Computed values

1. trigonal Sr₂RbAsI₂ (space group P3̄m1, #164): DFT (r2SCAN) ΔEf -1.69 eV atom⁻¹
2. rhombohedral ScSr₄HO₅ (space group R3̄m, #166): DFT (r2SCAN) net spin moment 0.00 μB/atom
3. monoclinic Pd₂CuF₆ (space group P2₁/c, #14): hybrid DFT (HSE06) theoretical smallest direct gap 3.48 eV
4. TaSe (space group R-3m): r²SCAN+rVV10 mean atomic volume 21.0 Å³/atom
5. monoclinic Ni₂La₅ (space group C2/c, #15): DFT (r2SCAN) ΔEf -0.19 eV atom⁻¹
6. monoclinic NbAsO₃ (space group C2/c, #15): r²SCAN+rVV10 ΔEf -2.19 eV atom⁻¹
7. hexagonal VTiSi₄ (space group P6₄22, #181): DFT (r2SCAN) K0 169 GPa
8. triclinic Na₃Si₃N₅ (space group P1̄, #2): hybrid DFT (HSE06) mean atomic volume 11.9 Å³/atom
9. triclinic WAuSiTe₃ (space group P1̄, #2), spin polarisation off: r²SCAN+rVV10 theoretical density 8.25 g/cm^3, E_coh per atom 4.15 eV atom⁻¹, Fermi-level density of states 0.163 per eV per atom
10. triclinic PtSb₂S₄ (space group P1̄, #2): r²SCAN+rVV10 ΔEf -0.30 eV atom⁻¹
11. SrScO2 (space group C2/m): DFT (r2SCAN) site magnetic moment (max.) 0.09 μ_B, saturation magnetization 0.00 T, absolute value of the spin polarization at EF 34 %
12. rhombohedral V₆Ti₅O₁₆ (space group R3̄m, #166): r²SCAN+U mean atomic volume 11.3 Å³/atom